wurtzite AlN (P63mc), Mn on Al's site, charge -1, spin 5/2, about C3v symmetry, nucleus: Al with 4 N at 1.84 to 1.91 Å, 3.08 Å from the atom with the most spin, mean of 3 alike
functional: DD-PBE0 on HSE06 geometries
quadrupole coupling constant CQ(²⁷Al): -4.34 MHz
spin-up minus spin-down electron count in the atom's Voronoi cell: 0.008 electrons

alpha-Al2O3 (R-3c), Hg at the Al position, charge 0, spin 1/2, about C1 symmetry, nucleus: Al with 6 O at 1.84 to 1.97 Å, 1.89 Å from the atom with the most spin
functional: r2SCAN on HSE06 geometries
quadrupole coupling constant CQ(²⁷Al): -2.84 MHz
spin-up minus spin-down electron count in the atom's Voronoi cell: -0.003 electrons